Task: estimate the r²SCAN result for BaMg3Ni (Pm-3m).
Answer: shortest Mg–Ni bond length 2.53 Å and shortest Ba–Mg bond length 3.58 Å

Q: What does r²SCAN give for monoclinic ZnP4 (zinc tetraphosphide) (P2_1/c)?
A: The shear modulus G is 40.7 GPa, the modulus of elasticity in tension is 101 GPa, the Poisson's ratio ν is 0.25, the calculated density is 3.42 g/cm3, the inverse volume compressibility is 66.3 GPa and the universal anisotropy index (5G_V/GR + KV/KR − 6) is 0.64.

Task: estimate the r²SCAN+rVV10 result for monoclinic PuCBr (C2/m).
Answer: nearest-neighbour spacing d(C–C) 1.34 Å, shortest Pu–C bond length 2.33 Å and shortest Pu–Br bond length 2.93 Å

Task: estimate the r²SCAN+rVV10 result for monoclinic Pb3Se2At2 (C2/m).
Answer: conduction-band density-of-states effective mass 0.40 m₀, electron effective density of states (Nc) at 300 K 6.3e+18 cm^-3, energy difference between the first and second conduction bands 0.46 eV, mh 0.38 m₀, hole density-of-states effective mass 0.65 m₀ and valence band effective density of states Nv at 300 K 1.3e+19 cm^-3

Q: What does HSE give for tetragonal KHgI (P4/nmm)?
A: The calculated min. direct gap is 1.98 eV, the calculated Eg^SOC is 0.91 eV and the calculated minimum direct band gap with spin-orbit coupling is 1.91 eV.

Task: estimate the r²SCAN shifted to the HSE06 gap result for monoclinic KNaHfS3 (C2/m).
Answer: index of refraction at 589 nm for light polarized perpendicular to the ab-plane 2.31, real part of the refractive index for E ∥ a at 589 nm 2.45 and refractive index n along [010] at λ = 589 nm 2.45

Q: What does r²SCAN give for monoclinic Y2Pd3Ag4 (C2/m)?
A: The L* (CIELAB colour) is 72, the CIE a* is -2, the b* value is -1 and the C* is 2.

Task: estimate the r²SCAN+rVV10 result for La5Si2As2 (Cmce).
Answer: Bader partial charge averaged over La sites 1.34 e, Bader partial charge averaged over Si sites -1.61 e and Bader partial charge averaged over As sites -1.74 e

Q: What does r²SCAN give for monoclinic RbLuP2O7 (P2_1/c)?
A: The calculated band gap is 5.78 eV.

Task: estimate the r²SCAN result for orthorhombic IrZn5 (Cmmm).
Answer: second-order elastic constant C11 187 GPa, second-order elastic constant C12 98.1 GPa, second-order elastic constant C13 117 GPa, second-order elastic constant C22 169 GPa, second-order elastic constant C23 122 GPa and second-order elastic constant C33 165 GPa

Q: What does r²SCAN give for BaFe2Ga9 (P6/mmm)?
A: The shortest Fe–Ga bond length is 2.31 Å and the shortest Ba–Ga bond length is 3.47 Å.

Q: What does r²SCAN give for La3MgPt2AuIn2 (Amm2)?
A: The interband ε2 at 0.5 eV is 67, the interband ε2 at 0.75 eV is 33, the interband ε2 at 1 eV is 26, the interband ε2 at 1.25 eV is 30, the interband ε2 at 1.5 eV is 29 and the interband ε2 at 2 eV is 17.

Task: estimate the r²SCAN+rVV10 shifted to the HSE06 gap result for K2SeBr6 (P4/mnc).
Answer: static index of refraction (electronic only) 2.34, high-frequency dielectric constant ε∞ 5.47, refractive index n (λ = 589 nm) 2.63, Δn(λ → ∞) 0.031, double refraction for 589 nm light 0.054 and energy at which direct absorption first reaches 1 per micrometre 2.83 eV

Q: What does r²SCAN give for orthorhombic SrCeZn4 (Imm2)?
A: The average Bader volume of Sr is 19.4 Å3, the average Bader volume of Ce is 24.1 Å3 and the average Bader volume of Zn is 22.8 Å3.

Task: estimate the r²SCAN+rVV10 shifted to the HSE06 gap result for monoclinic CuSe2O5 (copper diselenite) (C2/c).
Answer: energy at which direct absorption first reaches 1 per micrometre 3.73 eV, calculated excess of the optical onset over the energy gap 0.05 eV, energy at which direct absorption first reaches 10 per micrometre 3.82 eV, direct contribution to the absorption coefficient at 589 nm 0.00 per μm and η_max of an ideal 0.5 μm thick solar cell (direct transitions only) 0.5 %

Task: estimate the r²SCAN result for tetragonal YAu2Zn4 (P4_2/mnm).
Answer: bulk modulus K 102 GPa